{"formula": "MgCd2Te3", "sg": "Imm2", "case": "(010) surface, 6.9 Å film", "xc": "PBE+D3", "remark": "doubtful: it includes the strain energy of another functional's geometry", "surface energy γ [J/m2]": 0.38}
{"formula": "Ta", "sg": "Im-3m", "case": "(001) surface, 5.0 Å film", "xc": "GGA-PBEsol", "surface energy γ [J/m2]": 2.73, "experimental value": "Ta (Im-3m): mean surface energy = 2.5 J/m² (solid-vapor, at the melting point)"}